DFT results

Task: estimate the rSCAN result for ordered CuI<sub>2</sub>Br<sub>0.5</sub>Cl<sub>0.5</sub> in Pm (remark: doubtful: it includes the strain energy of another functional's geometry).
Answer: mixing energy relative to CuI<sub>2</sub>Br and CuI<sub>2</sub>Cl in the P21/m structure 1.973 meV/atom